Task: estimate the r2SCAN+rVV10 result for the Ni(001)/BaO-terminated cubic perovskite-type BaZrO₃(001) interface (remark: this method failed a lab check: a work of adhesion's change between two substrates).
Answer: ideal work of separation (W_sep) 1.14 J/m^2, work of adhesion (lesser of the work of separation and twice the metal surface energy) 1.14 J/m^2 and equilibrium contact angle 127 °

Task: estimate the r2SCAN+rVV10 result for the cubic CaF₂(110)/tetragonal LaOBr(001) interface.
Answer: separation work 0.216 J/m^2, closest atomic contact across the interface 3.12 angstrom and interface dipole (ID) -0.0162 eV

Q: What does r2SCAN+rVV10 with HSE06 band edges give for a fcc Cu(110) contact to orthorhombic LaYO₃(001) (remark: this method failed a lab check: a barrier's change between two metals on one substrate)?
A: The Schottky barrier to the conduction band is 2.82 eV and the Schottky barrier to the valence band is 3.53 eV.

Q: What does r2SCAN+rVV10 give for the cubic Ge(111)/cubic BN(110) interface, fit 2?
A: The separation work is 0.761 J/m^2, the closest atomic contact across the interface is 2.14 angstrom and the interface dipole (ID) is -0.327 eV.

Task: estimate the r2SCAN+rVV10 result for the orthorhombic SrHfO₃(001)/α-Ge₃N₄(10-10) interface.
Answer: separation work 1.94 J/m^2, closest atomic contact across the interface 1.71 angstrom and interface dipole (ID) 0.245 eV

Task: estimate the r2SCAN+rVV10 result for W(111)/HfS₂ monolayer (remark: the sheet didn't stay whole).
Answer: unrelaxed interfacial cleavage energy 2.19 J/m^2, interlayer distance 1.72 angstrom, WF of the contact 4.21 eV and sheet-induced vacuum level shift 0.814 eV

Q: What does HSE06 + SOC give for CdTe/MgSe0.125Te0.875 on CdTe(110)?
A: The electron barrier from CdTe into MgSe₀.₁₂₅Te₀.₈₇₅ is 0.731 eV, the hole barrier from CdTe into MgSe₀.₁₂₅Te₀.₈₇₅ is 0.660 eV, the calculated band gap Eg of CdTe is 1.27 eV and the calculated band gap Eg of MgSe₀.₁₂₅Te₀.₈₇₅ is 2.66 eV.

Task: estimate the r2SCAN+rVV10 with HSE06 band edges result for the rhombohedral Al₂O₃(0001)/rhombohedral NiCl₂(0001) heterojunction.
Answer: hole barrier from Al₂O₃ into NiCl₂ 1.86 eV and electron barrier from NiCl₂ into Al₂O₃ 5.82 eV

Task: estimate the r2SCAN with hybrid band edges result for a-BeCaO₂ on GaN (remark: a learned potential made the glass).
Answer: hole barrier height 1.63 eV

Task: estimate the r2SCAN result for an AuV gate on a-ZrO₂ (remark: a learned potential made the glass).
Answer: electrode work function (WF) after interface cleavage 4.18 eV and work of separation with slabs frozen at the interface geometry 2.15 J/m^2

Q: What does r2SCAN give for BeCo₃Re₂Ti₄ (space group P4/mmm, No. 123)?
A: The bulk modulus B0 is 187 GPa.

Task: estimate the r2SCAN result for an amorphous SiO₂/HfO₂ stack with an oxide layer whose cations are 50% praseodymium and 50% strontium (remark: a learned potential made the glass).
Answer: ΔVT -0.913 V, thickness increase 2.67 angstrom and energy difference ΔE per cation relative to the parent oxide crystal -0.765 eV

Q: What does r2SCAN+rVV10 give for the rhombohedral ZnPdF₆(01-12)/trigonal SiO₂(10-10) interface?
A: The closest atomic contact across the interface is 1.60 angstrom.

Task: estimate the r2SCAN+rVV10 result for the tetragonal WSi₂(110)/cubic SiGe(110) interface.
Answer: closest atomic contact across the interface 2.41 angstrom and interface dipole (ID) -0.681 eV

Q: What does r2SCAN give for trigonal V₆C₅?
A: The mass density is 5.69 g/cm^3, the energy relative to the most stable decomposition products is -25 meV atom⁻¹, the E_coh is 6.67 eV/atom and the total density of states (TDOS) at EF is 0.51 per eV per atom.

Q: What does r2SCAN give for a Nb contact to BeTe(001)?
A: The energy per unit interface area is 0.764 J/m^2.

Task: estimate the r2SCAN+rVV10 result for the orthorhombic MoO₃(100)/tetragonal CuBSe₂(101) interface.
Answer: separation work 0.542 J/m^2, closest atomic contact across the interface 1.87 angstrom and interface dipole (ID) 2.04 eV

Q: What does r2SCAN+rVV10 with HSE06 band edges give for the cubic CsF(100)/tetragonal Na₂HgO₂(001) heterojunction?
A: The hole barrier from CsF into Na₂HgO₂ is -2.72 eV and the electron barrier from Na₂HgO₂ into CsF is 1.83 eV.

Q: What does r2SCAN+rVV10 give for P4/nmm LaOCl(001) on P42/mnm TiO2(100)?
A: The separation work is 0.188 J/m^2, the closest atomic contact across the interface is 2.90 angstrom and the interface dipole (ID) is -0.118 eV.

Q: What does r2SCAN+rVV10 give for the V(110)/rock salt-type BaO(001) interface (remark: this method failed a lab check: a work of adhesion's change between two substrates)?
A: The ideal work of separation (W_sep) is 1.50 J/m^2, the work of adhesion (lesser of the work of separation and twice the metal surface energy) is 1.50 J/m^2 and the equilibrium contact angle is 119 °.

Q: What does r2SCAN+rVV10 with HSE06 band edges give for a hexagonal NbAu₂(10-11) contact to antifluorite K₂Te(110) (remark: this method failed a lab check: a barrier's change between two metals on one substrate)?
A: The Schottky barrier to the conduction band is 0.747 eV and the Schottky barrier to the valence band is 2.03 eV.

Q: What does HSE06 + SOC give for an InGaAs (In fraction 0.0625)/AlP heterostructure on a (110) GaAs₀.₁₉P₀.₈₁ substrate?
A: The electron barrier from In₀.₀₆₂₅Ga₀.₉₃₇₅As into AlP is -0.301 eV, the hole barrier from In₀.₀₆₂₅Ga₀.₉₃₇₅As into AlP is 1.37 eV, the calculated band gap Eg of In₀.₀₆₂₅Ga₀.₉₃₇₅As is 1.17 eV and the calculated band gap Eg of AlP is 2.24 eV.

Q: What does r2SCAN with hybrid band edges give for amorphous Al0.9In0.1O0.91N0.39 on 4H-SiC (remark: a learned potential made the glass)?
A: The hole barrier height is 1.66 eV.

Task: estimate the HSE06 result for Sn₃Zn₄CdHg₃PbO₁₆ (space group P1, No. 1).
Answer: n-type Fermi surface complexity factor Nv*K* from HSE06 1, minimum eigenvalue of the electron effective mass tensor at the HSE06 level 0.20 m_e, largest principal electron effective mass (HSE06) 0.22 m_e, smallest HSE06-calculated vertical energy difference between the electron band and the next band near the CB edge 2.72 eV, assured electron Fermi-surface complexity factor Nv*K* at the HSE06 level 1 and assured electron density-of-states effective mass (HSE06) 0.20 m_e

Task: estimate the r2SCAN+rVV10 with HSE06 band edges result for Fm-3m TiN(100) on P-4m2 AlInAs2(001) [zincblende (100)] (remark: this method failed a lab check: a barrier's change between two metals on one substrate).
Answer: Schottky barrier to the conduction band 0.668 eV and Schottky barrier to the valence band 0.730 eV

Q: What does r2SCAN+rVV10 with HSE06 band edges give for the cubic LiCl(100)/tetragonal K₂PdCl₄(001) heterojunction?
A: The hole barrier from LiCl into K₂PdCl₄ is -2.64 eV and the electron barrier from K₂PdCl₄ into LiCl is 2.21 eV.

Task: estimate the r2SCAN+rVV10 result for Cmcm HfGe2(010) on Fm-3m CdF2(111), fit 3 (remark: this method failed a lab check: work of separation).
Answer: separation work 1.60 J/m^2

Task: estimate the r2SCAN+rVV10 result for Fm-3m Li2Se(111) on R3m KBrO3(11-20).
Answer: separation work 0.433 J/m^2, closest atomic contact across the interface 1.91 angstrom and interface dipole (ID) 0.249 eV

Q: What does r2SCAN with hybrid band edges give for a-Lu₀.₇Al₀.₃O₁.₅ on 4H-SiC (remark: a learned potential made the glass; this method failed a lab check: barrier for electrons)?
A: The electron barrier height is 0.571 eV.

Task: estimate the r2SCAN+rVV10 result for the rhombohedral Bi₂Se₃(0001)/4H-CdBr₂(0001) [4H polytype] interface.
Answer: separation work 0.245 J/m^2, closest atomic contact across the interface 3.82 angstrom and interface dipole (ID) -0.00742 eV

Q: What does r2SCAN+rVV10 give for P63mc GaN(11-20) on Pnma Ca2GeO4(010)?
A: The separation work is 1.29 J/m^2, the closest atomic contact across the interface is 1.85 angstrom and the interface dipole (ID) is 1.35 eV.

Task: estimate the r2SCAN+rVV10 result for the cubic TiN(100)/cubic MgAu(100) interface.
Answer: separation work 1.42 J/m^2, closest atomic contact across the interface 2.81 angstrom and work function difference (TiN minus MgAu) -1.96 eV